Computed values

Mo3C2H (Immm) by r²SCAN → bulk modulus B 294 GPa
Tl2Pd3PtSe6 (R-3m) by r²SCAN → net magnetization 0.00 Bohr magnetons per atom
Y5Sn2Se5 (I4/mmm) by r2SCAN, from the optical spectrum → Drude plasma frequency 4.52 eV
Ti4Ta2C5 (C2/m) by r²SCAN → calculated band-gap energy 0.00 eV